Calculated properties

When the band of the antisymmetric C-H stretch of CH3 bonded to C (2 modes per cell) at the reacting site after the step O-H* + SiMe3(OEt) → O-SiMe2(OEt)* + CH4 on amorphous SiO2 with 4.1 OH per nm² (1.5 nm² cell) is calculated with PBEsol (remark: such values missed their lab check in r2SCAN+rVV10; one small patch, and a learned potential made the glass; the product may have lower forms), the ω_harm (intensity-weighted mean) is 3039 cm⁻¹.
When the band of the bend of OH bonded to In and Zn (mixed with the Ga-O stretch of O bonded to Ga and Si; the lower in wavenumber of 2 such; one mode per cell) at the reacting site after the step O-H* + O-SiH2(NEt2)* → (O)2SiH2* + HNEt2 (earlier: SiH2(NEt2)2 binds at O-H and loses NEt2 as HNEt2) on OH-terminated amorphous InGaZnO4 (6.9 OH nm⁻²) (cell area 1.2 nm²) is calculated with r2SCAN+rVV10 (remark: such values missed their lab check in r2SCAN+rVV10; one small patch, and a learned potential made the glass; the product may have lower forms; less sure, as it couples to atoms that were held), the harmonic frequency ω is 537 cm⁻¹.
We ran PBEsol at r2SCAN's lattice on C on Si's site next to Sc on Si's site in 4H-SiC [P63mc] (4H polytype, charge -1, C1 symmetry, local vibrational mode: the 2nd highest of 5, mostly of atoms other than the defect's C, in a phonon gap) (remark: its lab check passed, but had no case like this) and found that its vibrational wavenumber in the harmonic approximation using a cell with 96 sites and a single k point is 697 cm⁻¹.
We ran r2SCAN on the Vac_W–C_S center in 2H-tungsten disulphide (2H polytype, at the measured lattice, charge 0, C1 symmetry, local vibrational mode: the 3rd highest of 6) and found that its harmonic frequency ω is 502 cm⁻¹, its harmonic LVM frequency (defect carbon as ¹³C instead of ¹²C) is 487 cm⁻¹ and its harmonic vibrational wavenumber after ³²S → ³⁴S substitution of one S atom 1.79 Å from the C of the defect is 500 cm⁻¹.
We ran PBEsol on the band of the symmetric C-H stretch of CH3 bonded to Si (3 modes per cell) at the reacting site after the step SiHMe3 → SiMe3* + H* on bare Ir(111) (1.0 nm² cell) (remark: such values missed their lab check in r2SCAN+rVV10; the product may have lower forms) and found that its ω_harm (intensity-weighted mean) is 2910 cm⁻¹.
When the Si_La–Hf_La center in hexagonal lanthanum(III) oxide [P-3m1] (charge +2, at a 4-fold site of O, C1 but nearly Cs symmetry, local vibrational mode: the 3rd highest of 4 found about its light atoms, mainly a stretch of O-Si) is calculated with HSE06 at r2SCAN's lattice (remark: its lab check passed, but had no case like this), the harmonic frequency ω is 826 cm⁻¹.
We ran PBEsol on the band of the C-H stretch of CH2 bonded to two C (the lower in wavenumber of 2 such; one mode per cell) at the reacting site after the step Ru(chd)(CO)3 → Ru(chd)(CO)2* + CO (chd = 1,3-cyclohexadiene) on (0001) surface of β-Si3N4 bearing 6.0 NH2 and 6.0 NH per square nanometer (cell area 1.5 nm²) (remark: such values missed their lab check in r2SCAN+rVV10; the product may have lower forms) and found that its harmonic frequency ω is 2895 cm⁻¹.
We ran rev-vdW-DF2 on the band of the symmetric N-C stretch of CH3 bonded to N (one mode per cell) at the reacting site after the step SiMe3(NMe2) → SiMe3* + NMe2* on bare InAs(110) (cell area 1.6 nm²) (remark: the product may have lower forms) and found that its harmonic frequency ω is 934 cm⁻¹.
We ran PBEsol on the band of the skeletal bend at N bonded to two C and two Ru (mixed with the antisymmetric Ru-N stretch of N bonded to two C and two Ru; skeletal bend at Ru bonded to N and 9 Ru; the lower in wavenumber of 2 such; one mode per cell) at the reacting site after the step Ti(NMe2)4 → Ti(NMe2)3* + NMe2* on Ru(0001) with no preadsorbed species (cell area 1.0 nm²) (remark: such values missed their lab check in r2SCAN+rVV10; the product may have lower forms) and found that its harmonic frequency ω is 403 cm⁻¹.
We ran RPBE at r2SCAN's lattice on the Vac_Zr–P_Si center in zircon-type ZrSiO4 (charge -1, C1 symmetry, local vibrational mode: the highest of 3 found about its light atoms, mainly a stretch of O-P) (remark: its lab check passed, but had no case like this) and found that its harmonic frequency ω is 1160 cm⁻¹.
When the band of the N-H stretch of hydrogen-bonded NH bonded to three Al (one mode per cell) at the reacting site before the step N-H* + N-Hf(NH2)3* → (N)2Hf(NH2)2* + NH3 (earlier: HfCl4 binds at N-H and loses Cl as HCl, then NH3 replaces the grafted group's Cl with NH2, releasing HCl (three times)) on saturated AlN(10-10) with one Al–NH2 bond per topmost Al and one N–H bond per topmost N (cell area 0.9 nm²) is calculated with r2SCAN+rVV10, the harmonic frequency ω is 3183 cm⁻¹ and the ν̃_harm with H replaced by ²H is 2326 cm⁻¹.
We ran r2SCAN+rVV10 on a gain peak (mostly the C-H stretch of CH3 bonded to N; the higher in wavenumber of 2 such) in the infrared difference spectrum (after less before, reacting groups only, field normal to the surface, 20 cm-1 line width) of the step SiMe3(NMe2) → SiMe3* + NMe2* on Al(111) with no preadsorbed species (cell area 1.1 nm²) (remark: such values missed their lab check in r2SCAN+rVV10; the product may have lower forms) and found that its harmonic frequency ω is 2963 cm⁻¹.
We ran rev-vdW-DF2 on the band of the antisymmetric Al-O stretch of OH bonded to three Al (7 modes per cell) on chlorinated α-Al2O3(0001), with 5.1 terminal Cl and 5.1 bridging OH per nm² (1.4 nm² cell) (remark: such values missed their lab check in r2SCAN+rVV10) and found that its ω_harm (intensity-weighted mean) is 633 cm⁻¹.
When the band of the O-H stretch of OH bonded to two Hf and Mo (one mode per cell) at the reacting site before the step O-H* + O-MoO2Cl* → (O)2MoO2* + HCl (earlier: MoO2Cl2 binds at O-H and loses Cl as HCl) on (001) facet of monoclinic HfO2 hydroxylated to 7.6 bridging OH sites per nm² (cell area 1.1 nm²) is calculated with rev-vdW-DF2 (remark: such values missed their lab check in r2SCAN+rVV10), the harmonic frequency ω is 3617 cm⁻¹.
We ran r2SCAN on the Be_i–Be_Ga center in wurtzite gallium(III) nitride [P63mc] (charge +1, Cs symmetry, local vibrational mode: the 9th highest of 10, in a phonon gap) (remark: its lab check passed, but had no case like this) and found that its harmonic frequency ω is 419 cm⁻¹.
When the band of the rock of CH3 bonded to N (the highest in wavenumber of 3 such; one mode per cell) at the reacting site after the step SiMe3(NMe2) → SiMe3* + NMe2* on Cu(111) with no preadsorbed species (cell area 0.9 nm²) is calculated with PBEsol (remark: such values missed their lab check in r2SCAN+rVV10; the product may have lower forms), the harmonic frequency ω is 1163 cm⁻¹.
We ran r2SCAN+rVV10 on the band of the torsion of CH3 bonded to three Mo (one mode per cell) at the reacting site after the step NMe2* → NMe* + CH3* (earlier: NMe2 is adsorbed alone) on Mo(110) with no preadsorbed species (cell area 1.1 nm²) (remark: such values missed their lab check in r2SCAN+rVV10; the product may have lower forms) and found that its harmonic frequency ω is 466 cm⁻¹ and its ν̃_harm with H replaced by ²H is 331 cm⁻¹.
We ran r2SCAN on the Ga_Zr–C_O center in m-zirconium oxide (charge +3, at a 3-fold site of O, C1 symmetry, local vibrational mode: the highest of 3, an asymmetric O-C-O stretch) (remark: its lab check passed, but had no case like this) and found that its harmonic frequency ω is 1446 cm⁻¹ and its harmonic LVM frequency (defect carbon as ¹³C instead of ¹²C) is 1408 cm⁻¹.
We ran r2SCAN+rVV10 on the band of the twist of CH2 bonded to two C (mixed with the rock of CH3 bonded to C; one mode per cell) at the reacting site after the step Si-H* + Ru(EtCp)(dmpd) → Si-Ru(EtCp)* + Hdmpd (dmpd = 2,4-dimethylpentadienyl) on hydrogen-terminated silicon (100)-(2×1) with one hydrogen atom at each end of every dimer (cell area 1.2 nm²) (remark: the product may have lower forms) and found that its harmonic frequency ω is 1279 cm⁻¹ and its ν̃_harm with H replaced by ²H is 976 cm⁻¹.